Computed values

DFT-r2SCAN run on Ba2PdSb in Fm-3m, (211) facet finished: surface energy σ = 0.29 J/m^2